{"compound": "clean GaP(110) surface", "system": "neutral Zn atom on Ga's site, 1.25 nm² slab cell", "method": "r²SCAN+rVV10", "net atomic charge of Zn from Bader analysis, top layer [e]": 0.62, "Bader charge of Zn in the second atomic layer [e]": 0.64, "Bader charge of the Zn atom in the third atomic layer [e]": 0.64, "net atomic charge of Zn from Bader analysis, fourth atomic layer [e]": 0.65, "q(Zn) from Bader partitioning, layer 6 [e]": 0.65}
{"compound": "indium gallium oxide (amorphous, 1 In per 5 Ga)", "system": "O atom (neighbours Ga at 1.90 Å (which has 5 O), Ga at 1.91 Å (4 O), Ga at 1.92 Å (3 O); 2.62 Å from the defect) at an O vacancy holding one H (charge +1; as H on metal; the missing O was bonded to 1 In and 2 Ga; nearest metals Ga at 1.8 Å, In at 2.3 Å, Ga at 3.0 Å, Ga at 3.6 Å and Ga at 3.7 Å)", "method": "r²SCAN ΔSCF", "remark": "not checked against measurements; a learned potential made the glass; includes a lasting rearrangement of the glass; without the cell's charged background, about 0.2 eV higher per unit of positive charge", "ΔBE(O 1s) relative to the O mean in the defect-free film [eV]": 0.22}
{"compound": "Si₂Cl₆* → SiCl₂SiCl₃* + Cl* on Co-precovered Co/Si-terminated CoSi(100) (20.5 Co/nm²)", "system": "simulation cell of 1.17 nm² in the surface plane", "method": "rev-vdW-DF2", "remark": "further bonds break past the saddle", "length of the breaking Si-Cl bond in the transition state [Å]": 2.21, "abs(ν_imag) at the TS, rigid slab [cm⁻¹]": 103, "total net Bader charge of the adsorbed species in the TS geometry [e]": -0.32, "zero-point vibrational energy correction to the forward reaction barrier [eV]": -0.02}
{"compound": "atomic nitrogen adsorbed on the clean (101̄0) facet of Ru", "system": "adsorbate density 1.09 nm^-2", "method": "rev-vdW-DF2", "remark": "the same calculation in r2SCAN+rVV10 missed its lab check", "adsorption energy (negative if bound) [eV]": -5.96, "adsorption energy per half N₂ molecule consumed, free N₂ as reference [eV]": -0.80}
{"compound": "gallium zinc oxide (amorphous, 1 Ga per 1 Zn)", "system": "Ga atom (bonded to 4 O at 1.81 to 1.85 Å), defect-free quenched configuration #7", "method": "LAK on r²SCAN geometries", "remark": "such values missed their lab check; a learned potential made the glass", "⁷¹Ga NMR quadrupolar coupling parameter C_Q [MHz]": -11.6}
{"compound": "H-covered Si(111)", "system": "reaction GeH3(g) + H* → GeH4(g) (abstraction by a radical) at a surface Si atom, 1.15 nm² slab cell", "method": "HSE06-D3(BJ)//r²SCAN+rVV10 with a CCSD(T) cluster correction", "remark": "r2SCAN+rVV10 missed its lab check on barriers; a barrierless path may exist", "activation barrier from the adsorbed state [eV]": 0.20, "TS energy vs. separated reactants [eV]": -0.07, "reverse activation energy from the adsorbed products [eV]": 0.40, "maximum uphill energy along the full pathway through desorption, from any state to any later one [eV]": 0.20}
{"compound": "4H-SiC", "space_group": "P63mc", "system": "Mg on Si's site next to interstitial C, 4H polytype, charge +1, spin 1/2, on the quasi-cubic site of Si, about Cs symmetry, nucleus: Si with 4 C at 1.87 to 1.88 Å, 2.52 Å from the atom with the most spin, mean of 2 alike", "method": "DFT-HSE06", "N↑ − N↓ in the atom's Voronoi cell [electrons]": 0.023, "PAW-sphere s spin population of the atom [electrons]": 0.005, "site-projected net spin of p character (PAW sphere) [electrons]": 0.003, "atomic d spin population ρd (PAW sphere) [electrons]": 0.008}
{"compound": "near-interface Si dangling-bond defect backed by one Si and two O in SiO₂ on Si(111)", "system": "1.4 Å into the amorphous SiO2 from interface 1, total charge 0, reaction: Si• + NH3 → Si-NH2 + H", "method": "r²SCAN + transition-state theory with a kT/h prefactor", "remark": "one path at one site in one model; the bonds that change differ from those named; the released atom ends up bonded, not free; only one step of a longer route, starting from an intermediate; not checked against measurements", "decadic logarithm of the ZPVE-corrected rate constant of the reverse reaction in s⁻¹ at 125 °C": 10.4, "decadic logarithm of the ZPVE-corrected rate constant of the reverse reaction in s⁻¹ at 400 °C": 11.6}
{"compound": "CuAu-I ordered InGaAs₂", "space_group": "P4̄m2", "system": "pair made of sulfur at the arsenic position and hydrogen at an interstitial site, In and Ga in alternate (001) planes (the real alloy is mostly random), charge 0, atom: S with 1 Ga at 2.36 Å and 2 In at 2.57 Å, part of the defect", "method": "DFT-r2SCAN", "ground-state Bader charge of S [e]": -0.85}
{"compound": "interstitial C near the interface of SiO2 on 4H-SiC(1-100)", "system": "1.1 Å into the amorphous SiO2 from interface 1, bonded to 1 C + 1 O at charge +2, bonded to 1 O at charge -2", "method": "DFT-r2SCAN", "remark": "one site in one model; includes a wider rearrangement of the stack; its rebonding leaves an atom further out short of a bond; the same calculation in HSE06 missed its lab check", "ε(+1/0) − E_VBM, 4H-SiC [eV]": 1.15, "ε(0/-1) − E_VBM, 4H-SiC [eV]": 2.33}
{"compound": "a-In-Ga-Zn-O (In:Ga:Zn = 1:1:4) containing an O_i defect", "system": "site-averaged value", "method": "DFT-HSE06", "remark": "a learned potential made the glass; not checked against measurements; it may sooner change its charge at most sites; a lower hop is often missed", "lowest single-hop barrier (charge 0, the O-O bond passes to another pair of O) [eV]": 1.40}
{"compound": "magnesium monoxide (MgO)", "system": "germanium at the magnesium position, total spin moment of 0 μB in the +2 charge state and 1 μB in the +1 charge state", "method": "DFT-r2SCAN", "remark": "one charge is never the lowest (negative U); such values missed their lab check", "E_rel (q = +2, from the q = +1 geometry) [eV]": 1.98, "Huang–Rhys factor S for relaxation in charge state +2 from the geometry of charge state +1": 26, "effective mode energy in charge state +2, one-dimensional +2/+1 configuration coordinate [meV]": 74, "effective mode energy in charge state +1, one-dimensional +2/+1 configuration coordinate [meV]": 67, "emission bandwidth at 0 K for hole capture by a center of charge +1 [eV]": 0.84}
{"compound": "hafnium dioxide (HfO₂)", "space_group": "Pca2₁", "system": "pair made of tantalum at the hafnium position and hydrogen at an interstitial site, charge 0, C1 symmetry, atom: the defect's H, with 1 Ta, 5 O and 1 Hf as neighbours", "method": "DFT-r2SCAN", "largest principal self-force constant with all other atoms frozen [eV/Å²]": 12.4, "middle eigenvalue of the on-site force-constant matrix with all other atoms held fixed [eV/Å²]": 5.85, "smallest eigenvalue of the on-site force-constant matrix with all other atoms held fixed [eV/Å²]": 5.20, "harmonic ZPE(H) − ZPE(D) [meV]": 77}
{"compound": "O vacancy in amorphous In–Ga–Zn–O with a cation ratio In:Ga:Zn of 5:1:6", "system": "site-averaged value", "method": "r²SCAN + transition-state theory", "remark": "a learned potential made the glass; not checked against measurements; leaves out hops that are too fast for the theory, which lowers the mean", "base-10 logarithm of the transition-state-theory rate (per second) for the lowest-barrier vacancy hop, q = +2, 250 °C": 8.1, "base-10 logarithm of the transition-state-theory rate (per second) for the lowest-barrier vacancy hop, q = +2, 400 °C": 9.2}
{"compound": "sinoite (disilicon dinitride oxide)", "system": "vanadium at the silicon position, total spin moment of 1 μB in the 0 charge state and 2 μB in the -1 charge state", "method": "HSE06 + one-dimensional multiphonon theory", "remark": "other routes probably dominate; such values missed their lab check badly, and real capture can be far faster", "electron-capture cross section of the 0 charge state at 300 K, direct multiphonon process [cm²]": 2.1e-24, "electron-capture cross section of the 0 charge state at 450 K, direct multiphonon process [cm²]": 1e-23, "direct multiphonon electron capture coefficient at 300 K for the defect in charge state 0 [cm³/s]": 3.7e-17, "apparent activation energy for thermally activated electron capture, from σn(T) near 300 K, capture at charge 0 [eV]": 0.07, "direct multiphonon hole capture cross-section at 300 K, charge state -1 [cm²]": 1.3e-22, "direct multiphonon hole capture cross-section at 150 K, charge state -1 [cm²]": 7.3e-23}
{"compound": "clean (0001) surface of Co", "system": "reaction OMe* → O* + CH3* (ligand's decomposition on a metal; following MeOH → OMe* + H), 0.84 nm² slab cell", "method": "transition-state theory on RPBE//r²SCAN+rVV10", "remark": "not checked against measurements", "log10(k/s⁻¹) at 100 °C": -5.1, "log10(k/s⁻¹) at 200 °C": -1.2, "log10(k/s⁻¹) at 300 °C": 1.3, "log10(k/s⁻¹) at 400 °C": 3.1}
{"compound": "arsenic dangling bond backed by two gallium atoms in the vicinity of the interface of Al₂O₃ with arsenic-terminated GaAs(001)", "system": "0.7 Å into the GaAs from interface 1, the upper As-terminated (001) face of GaAs against Al2O3, total charge 0, reaction: among the atoms of As-H + H2O, a step that breaks As-H and O-H and forms As-As, Al-O and H-H", "method": "RPBE", "remark": "one path at one site in one model; a more direct path may be much lower; not checked against measurements", "relative energy of the transition structure (zero: neutral passivated defect alone + gaseous H₂O) [eV]": 0.71}
{"compound": "the reaction (EtCp)* + O* → cyclo[C(CHCH3)CHCHCHCH]* + OH* on Rh(100)", "method": "rev-vdW-DF2", "remark": "a lower path, on which other bonds change too, may exist", "length of the breaking C-H bond in the transition state [Å]": 1.35, "length of the forming H-O bond in the transition state [Å]": 1.20, "abs(ν_imag) at the TS, rigid slab [cm⁻¹]": 1082, "total net Bader charge of the adsorbed species in the TS geometry [e]": -0.71, "zero-point vibrational energy correction to the forward reaction barrier [eV]": -0.12}
{"compound": "zinc-blende SiGe", "system": "iron at the silicon position, an ordered alloy, charge 0, spin 2, about C3v symmetry, nucleus: Si with 4 Ge at 2.39 to 2.40 Å, 7.86 Å from the atom with the most spin, mean of 6 alike", "method": "r²SCAN on HSE06 geometries", "remark": "a mean over unlike nuclei or directions", "N↑ − N↓ in the atom's Voronoi cell [electrons]": 0.009}
{"compound": "GeSe₂ in the amorphous state", "system": "one HCl molecule", "method": "PBE0-D3(BJ) on r²SCAN+rVV10 geometries", "remark": "not checked against measurements; a learned potential made the glass; in some cells the gas only turns or shifts at the saddle, or the barrier is only a lower bound for its path, or a lower path may be missing, or counted from a lower form of the glass, or the top is approximate, as no saddle converged, or one of the path's saddles is unconfirmed, so the barrier may be too low", "overall diffusion barrier along the optimal minimum-energy path (MEP) through the glass, referenced to the lowest-energy site (5-cell median) [eV]": 0.88}
{"compound": "the aqueous cleavage of the Si-N bond of SiF3-NHCH3 (a cluster model of SiCN) by water", "system": "3 further explicit waters, in pure water, associative path", "method": "r²SCAN-D4/SMD//B3LYP-D4", "remark": "this method missed its lab check", "ΔGRC relative to isolated reactants (T = 25 °C) [kJ mol⁻¹]": 22.2, "Gibbs free energy of the first intermediate (adduct) relative to the separated reactants at 25 °C [kJ mol⁻¹]": 4.4, "free energy of intermediate 2 (an adduct) with respect to the isolated reactants at 25 °C [kJ mol⁻¹]": 4.5, "Gibbs energy of the third reaction intermediate (adduct) minus the summed Gibbs energies of the individual reactants at 25 °C [kJ mol⁻¹]": -61.8, "ΔG(isolated reactants → Si–N cleavage TS4) at 25 °C [kJ mol⁻¹]": -16.0, "ΔG(separated reactants → product complex) at 25 °C [kJ mol⁻¹]": -100.2}
{"compound": "a 3-layer stack of α-In2Se3-type In2S3 (fourfold side down) in AbBcA BcCaB CaAbC stacking", "system": "sites lettered from the bottom, anions in capitals", "method": "rev-vdW-DF2", "remark": "not checked against measurements; rough, as the gap is nearly or fully closed", "dipole potential step (upper vacuum relative to lower vacuum) [mV]": -2785.6, "out-of-plane 2D polarization (positive upward) [pC/m]": -24.664}
{"compound": "diffusion of the interstitial Cu along the Σ5 (001) twist grain boundary in rock-salt TiN", "method": "RPBE", "remark": "not checked against measurements", "ΔEm ([310]) [eV]": 4.76, "ΔEm ([1̄30]) [eV]": 4.76, "lowest activation energy for migration along the boundary minus that in the bulk [eV]": 3.69, "migration barrier in the easiest direction minus the bulk's, plus the segregation energy [eV]": -3.12}
{"compound": "β-Si₃N₄(0001) with surface densities of 6.0 nm⁻² for NH₂ and 6.0 nm⁻² for NH", "system": "band of the N-H stretch of weakly hydrogen-bonded NH bonded to Ru and Si (one mode per cell) at the reacting site after the step N-H* + RuCp2 → N-Ru(C5H5)* + CpH, lateral cell size 1.5 nm²", "method": "HSE06-D3(BJ)", "remark": "the product may have lower forms", "mean length of the bonds involved in the stretch [Å]": 1.008}